We ran r2SCAN ΔSCF on r2SCAN+rVV10 geometries on a surface Mo atom (bonded to O and 10 Mo, and to O of the adsorbate; 1.1 Å below the adsorbate-free surface's top heavy atom) beside intact adsorbed acetylacetone (enol) on 0.5 ML O(3-fold hollow)/Mo(110)-(2×1) (adsorbed at an areal density of 0.89/nm²) (remark: its lab check passed, but had no case like this; at best metastable, as a reacted form is lower) and found that its Mo 3d5/2 binding energy (referenced to the Fermi level, calibrated to one measured line) is 228.26 eV, its ΔBE(Mo 3d5/2) vs. the substrate peak is 0.36 eV, its initial-state Mo 3d5/2 chemical shift referenced to the substrate signal is 0.50 eV and its final-state component of the Mo 3d5/2 CLS (referenced to the substrate line) is -0.14 eV.